Calculated properties

Calculations on a Cu-on-Zn substitution adjacent to a vacancy on the Zn sublattice in ZnO (charge +1, spin 2, about C1 symmetry, nucleus: Cu with 4 O at 1.82 to 1.94 Å, part of the defect and with the most spin) with hybrid DFT (HSE06) (remark: transition-metal guests' couplings missed their lab check; the ground state is unsure; sensitive to the k-mesh; much of the isotropic part may be the PAW potential's error; the orbital term is left out, and may be large) yield a ⁶³Cu isotropic hyperfine constant of -126 MHz.